At the DFT-r2SCAN level, the antimony–vacancy pair moving on the silicon sublattice in SiC (4H, q = -2, unpaired electrons: 1) (remark: this method missed its lab check) shows a diffusion barrier (at least along [1 2 0]) of 2.83 eV.